crystal; space group; theory; remark; formation energy [eV per atom]
Mg2AuAl3; R-3m, rhombohedral; vdW-DF-cx; -; -0.2
BaSrNb2O6; Fm-3m; TM; -; -3.0
Ga3AlN3Sb; Amm2; WC; doubtful: it includes the strain energy of another functional's geometry; -0.1
Ga3AlSbAs3; Pmm2, orthorhombic; vdW-DF3-opt1; doubtful: it includes the strain energy of another functional's geometry; -0.3
Pb3Zn2S5; R3m, rhombohedral; optB88-vdW; -; -0.8
Ga4SSe3Te2; R3m, rhombohedral; optB86b-vdW; doubtful: it includes the strain energy of another functional's geometry; -0.4
PtPdTe3S; P3m1, trigonal; rVV10; -; -0.3
DyRuSi3; I4mm, tetragonal; MACE-MPA-0 (machine-learned potential); -; -0.7
W4Pt; R-3m, rhombohedral; hybrid DFT (HSE06); doubtful: it includes the strain energy of another functional's geometry; 0.2
lithium hexafluorohafnate; P-31m, trigonal; PET-MAD-S 1.6+D3(BJ) (machine-learned potential); -; -3.7
YPt3Ge; P4mm, tetragonal; GAM; -; -0.7
Lu2N; R-3m, rhombohedral; vdW-DF-cx; doubtful: it includes the strain energy of another functional's geometry; -1.4